{"formula": "Cr₇Ge", "sg": "R-3m", "case": "close pair", "xc": "GGA-PBEsol", "shortest Ge–Ge distance [Å]": 2.630}
{"formula": "Bi₆O₃GeS₅", "sg": "Cm", "case": "close pair", "xc": "r2SCAN+rVV10", "shortest Ge–Ge distance [Å]": 3.287}